Simulation summary

DD-r2SCAN run on 3C-SiC (F-43m), interstitial N, net spin 1 μB at charge 0 and 0 μB at charge -1 (remark: a lower electronic state was found; such values missed their lab check) finished: Franck–Condon relaxation energy in charge state 0 after a vertical transition from charge state -1 = 0.82 eV, Huang–Rhys factor S for relaxation in charge state 0 from the geometry of charge state -1 = 20, effective vibrational energy ħΩ of the charge 0 state along the 0/-1 configuration coordinate = 39 meV, Franck–Condon relaxation energy in charge state -1 after a vertical transition from charge state 0 = 1.07 eV, Huang–Rhys factor S for relaxation in charge state -1 from the geometry of charge state 0 = 17, effective vibrational energy ħΩ of the charge -1 state along the 0/-1 configuration coordinate = 59 meV
RPBE run on single Zn adatom at a close-packed step on the Ag(100) surface (remark: the same calculation in r2SCAN+rVV10 missed its lab check on barriers) finished: Ed on the upper terrace (hop mechanism) = 0.211 eV, hop barrier for an adatom attached at the step's foot, moving along the step = 0.216 eV, barrier for adatom descent by rolling over the step edge, from the upper-edge site = 0.206 eV, step-edge (Ehrlich–Schwoebel) barrier for interlayer hopping, descent saddle minus terrace saddle = 0.065 eV, interlayer diffusion barrier by the exchange (push-out) mechanism, from the upper step edge = 0.322 eV, Schwoebel barrier for exchange at the step edge (descent saddle less terrace saddle) = 0.180 eV
ωB97M-V/SMD//B3LYP-D4 run on TS2 for Ga–N bond cleavage in Ga(NH2)2(NH3)-NHGa(NH2)2(NH3) (GaN cluster model) by aqueous HF2⁻, 3 further explicit waters, etchant at 1 mol/L, a path on which the metal first binds the new group; at this point: Ga-N breaks finished: Ga-N Wiberg bond order (bond to the leaving group) = 0.12, IAO partial charge of the central Ga = 1.22 e, IAO-derived partial atomic charge on the N being displaced = -0.99 e
rev-vdW-DF2 run on the reaction Rh(CH2CHCH2)3(g) + AlH(CH3)2(g) → RhAl(s) + 11/3 CH3CHCH2(g) (remark: this method missed its lab check, putting depositions too far uphill) finished: electronic contribution to the reaction energy = -3.98 eV, ΔG_rxn (200 °C, each gas at 1 bar) = -5.10 eV, ΔG_rxn (300 °C, each gas at 1 bar) = -5.35 eV, ΔG_rxn (400 °C, each gas at 1 bar) = -5.60 eV
DD-r2SCAN run on alpha-quartz silica (P3221, No. 154), Sn-H pair (Sn_Si–H_i), overall spin moment 1 μB when the defect charge is 0, 0 μB when it is -1 (remark: it has rearranged away from the named sites) finished: generalized coordinate change ΔQ, charge states 0/-1 = 8.42 amu^½ Å, maximum ionic displacement between the 0 and -1 charge states = 0.56 angstrom
optB88-vdW//rev-vdW-DF2 run on reaction Ru(acac)2(CO)2* → Ru(acac)2(CO)* + CO* on Al-terminated RuAl(100), acac: acetylacetonate (remark: the same calculation in rev-vdW-DF2 missed its lab check; the barrier may be far too high, as the path may not begin at the reactant's lowest pose) finished: barrier height from the adsorbed reactant to the transition state = 2.42 eV
optB88-vdW//rev-vdW-DF2 run on SiHCl3* → SiHCl2* + Cl* on I-precovered, Si-terminated Mo3Si(110) (5.9 I/nm²), simulation cell of 1.35 nm² in the surface plane (remark: the same calculation in rev-vdW-DF2 missed its lab check on clean surfaces' barriers; an adsorbed state may be short-lived; the layer rearranges into a higher form than its reference, and a lower one may exist; only an estimate, as no saddle converged) finished: reverse Ea relative to isolated adsorbed products = 0.33 eV
RPBE on r2SCAN geometries run on Ta5N6 (P63/mcm, No. 193), Si_i migration (remark: not checked against measurements; a lower path may be missing; may be a little too low, as the path may rely on the cell's periodic images) finished: Em in the (001) plane = 3.00 eV, upper-bound activation energy for migration in three dimensions = 7.70 eV, dissolution energy of Si at the rate-limiting saddle point (reference: bulk silicon) = 6.10 eV